Computed values

compound & space group & functional & result \\
\hline
CuHg2InS4 & Cm & AM05 & formation energy from the elements -0.34 eV per atom \\
NbAg5 & P4/mmm & MACE-MPA-0 (machine-learned potential) & Hill shear modulus 23.03 GPa; VRH-averaged elastic modulus E 63.94 GPa; C11 159.8 GPa; C12 54.34 GPa; C13 78.36 GPa; C33 119.0 GPa \\